Within DD-PBE0 on HSE06 geometries, the Ti interstitial in m-HfO2 (charge +1, spin 1/2, about Ci symmetry, nucleus: O with 1 Ti at 2.05 Å and 3 Hf at 2.08 to 2.19 Å, 2.05 Å from the atom with the most spin, mean of 2 alike) is found to have a ¹⁷O Fermi contact term of 1.38 MHz, an electron–nuclear dipolar coupling constant T for ¹⁷O (A∥ = A_iso + 2T) of -1.91 MHz, a ¹⁷O NQCC of 0.60 MHz and a ∫(ρ↑ − ρ↓) dV over the atom's Voronoi cell of 0.019 electrons. Within r2SCAN on HSE06 geometries, P replacing Si neighboring an O vacancy in α-quartz SiO2 in P3_221 (charge 0, spin 1/2, about C1 symmetry, nucleus: O with 1 Si at 1.62 Å and 1 P at 1.64 Å, 4.11 Å from the atom with the most spin) (remark: in a test radical the isotropic part was over 25% off the all-electron value) is found to have a ¹⁷O Fermi contact term of -97.2 MHz and an electron–nuclear dipolar coupling constant T for ¹⁷O (A∥ = A_iso + 2T) of -16.1 MHz. Mg replacing Al neighboring the H interstitial in alpha-Al2O3 in R-3c (charge +2, spin 1, about C1 symmetry, nucleus: O with 4 Al at 1.88 to 2.03 Å, 4.47 Å from the atom with the most spin) was studied in HSE06, where its ¹⁷O Fermi contact term equals -11.9 MHz, its electron–nuclear dipolar coupling constant T for ¹⁷O (A∥ = A_iso + 2T) equals -13.6 MHz, its ¹⁷O NQCC equals -1.08 MHz, its quadrupolar asymmetry parameter η_Q equals 0.87, its ∫(ρ↑ − ρ↓) dV over the atom's Voronoi cell equals 0.156 electrons and its s contribution to the site's PAW-sphere spin magnetisation equals 0.004 electrons.